Simulation summary

compound & symmetry & system & method & remark & surface energy σ [J/m²] \\
\hline
CdHg4ZnSe6 & Cm & (010) surface, 19.2 Å film & DFT-r2SCAN & doubtful: it includes the strain energy of another functional's geometry & 0.19 \\
Li2SiO3 & Cmc21, orthorhombic & (110) face, film 13.7 angstroms in thickness & DFT-PBE & doubtful: it includes the strain energy of another functional's geometry & 1.50 \\